Simulation summary

When In2PAs (space group Pm) is calculated with PET-OMAD-S (machine-learned potential), the formation enthalpy is -0.2 eV/atom.
When C_{As} (site 4 of 6) in Al3Ga2InAs6 (space group P1) (1 in 12) is calculated with GGA-PBE, the unit cell dimension a is 4.021 angstrom, the b is 6.988 angstrom, the c-axis lattice parameter is 10.77 angstrom, the ⟨d⟩ from the doped site to its 4 NNs is 2.117 angstrom and the volumetric strain based on volume per atom is -4.936 %.
We ran GGA-PBE on a (10-10) slab of wurtzite gallium(III) phosphide (6.6 Å film) (remark: doubtful: it includes the strain energy of another functional's geometry) and found that its surface energy per unit area is 0.6 J m-2. In the lab, GaP (zinc-blende, F-43m) shows a surface energy of 1.9 J/m² ((110) face).
We ran SCAN on RbAu5 (space group P6/mmm) (remark: doubtful) and found that its density of states within about 0.4 eV of the Fermi energy is 0.219 states/eV per atom.
When a (110) slab of ZnRu2Ge (space group P4/mmm) (4.2 Å film) is calculated with r2SCAN+rVV10 (remark: doubtful: it includes the strain energy of another functional's geometry), the surface energy per unit area is 2.1 J m-2.
We ran GGA-PBEsol on the (11-20) surface of Nb2C (space group P-3m1) (7.8 Å film) and found that its mean nearest-neighbour (NN) spacing is 2.107 angstrom, its film thickness (nucleus to nucleus) is 6.045 angstrom and its smallest interatomic separation is 2.073 angstrom.
We ran r²SCAN on C_{N} (site 3 of 4) in NbTa5N6 (space group Pmm2) (1 in 12) and found that its density of states within about 0.4 eV of the Fermi energy is 0.232 states/eV per atom.
When KRbNiO2 (space group Cmcm) is calculated with HSE06, the calculated bandgap energy is 3.8 eV.
We ran GGA-PBE on MgCd3S2Te2 (space group R3m) (remark: doubtful: it includes the strain energy of another functional's geometry) and found that its formation enthalpy is -0.6 eV/atom.
When a neutral Te interstitial in WCrTe4 (space group P-6m2) (24-atom cell, from the pure elements) is calculated with GGA-PBE (remark: doubtful: it includes the strain energy of another functional's geometry), the formation energy is 2.6 eV.
When a sheet of BiSbSeTe2 (space group P21/m) (2 layers) is calculated with r2SCAN+D3(BJ), the directionally averaged hole effective mass (harmonic mean) is 0.424 m0.
We ran GGA-PBEsol on a (010) slab of Ag2GeS3 (space group Cmc21) (6.9 Å film) and found that its CBM depth below vacuum is 4.4 eV.
We ran GGA-PBEsol on a free-standing 2D crystal of lead dichloride and found that its CBM depth below vacuum is 4.3 eV.
When Sr_{Ba} in W2Ba3O9 (space group R-3c) (1 in 6) is calculated with LDA, the calculated widest DOS gap near the Fermi level EF is 3.373 eV and the calculated energy of the lowest unoccupied state relative to the highest occupied state is 3.373 eV.
When the (001) surface of diamond-cubic Ge (space group Fd-3m) (4.3 Å film, hydrogen-capped) is calculated with LDA, the ionisation energy is 5.4 eV.
We ran HSE06 on a thin (100)-oriented layer of silicon dioxide (about 8 Å thick, with Se for the outermost O) and found that its CBM depth below vacuum is 1.9 eV.